formula	symmetry	functional	E_f [eV/atom]
AlBeMgCuS4	Pc, monoclinic	r²SCAN	-1.18